Calculations on tricarbonyl(trimethylenemethane)ruthenium adsorbed on a full inhibitor layer of (dimethylamino)trimethylsilane (bound by SiMe3(NMe2) + H* → SiC3H9* + C2H7N; 2.5 per nm²), less one molecule per cell, on hydroxylated SiO2(101) in the α-cristobalite phase with 4.9 single (Q³) silanol sites per nm² (1.63 nm² periodic slab model) with transition-state theory on HSE06-D3(BJ)//r2SCAN+rVV10 (remark: not checked against measurements; with estimated vibrations) yield an Arrhenius parameter Ea of molecular desorption at 250 °C of 0.66 eV, a log10(k_des/s⁻¹) for molecular desorption at 150 °C of 9.7, a log10(k_des/s⁻¹) for molecular desorption at 250 °C of 11.2 and a log10(k_des/s⁻¹) for molecular desorption at 350 °C of 12.2.
With r2SCAN+rVV10, we obtain for H2 adsorbed on a full inhibitor layer of 2,2,6,6-tetramethyl-3,5-heptanedione (enol) (bound by Hthd + OH* → C11H19O2* + H2O; 1.8 per nm²) on a-Al2O3 with an OH site density of 7.2 sites/nm² (1.11 nm² periodic slab model) (remark: one patch of a glass that a learned potential made; the slab has a lower form) a change in the surface-normal dipole moment per cell on adsorption, positive if its positive end is on the vacuum side of -0.02 e Å, a zero-point vibrational energy correction to E_ads of 0.08 eV and an entropy change upon adsorption within the harmonic approximation, T = 250 °C, p = 1 bar of -88 J/(mol K).